Computed values

r2SCAN with HSE06 band edges gives crystalline MoN on an a-HfSiO₄ substrate (remark: a learned potential made the glass; doubtful) a hole barrier of 4.696 eV.